| compound | method | Pd height above the topmost atoms of the clean surface [Å] | Pd offset from the lattice site [Å] | shortest Pd–Ru distance [Å] | shortest Pd–Si distance [Å] | Bader charge of the palladium atom [e] | maximum host-atom displacement [Å] |
|---|---|---|---|---|---|---|---|
| Pd_Si in CsCl-type RuSi(110) (Ru/Si termination, site depth 4.2 Å) | rev-vdW-DF2 | -4.22 | 0.01 | 2.58 | 2.89 | -0.22 | 0.10 |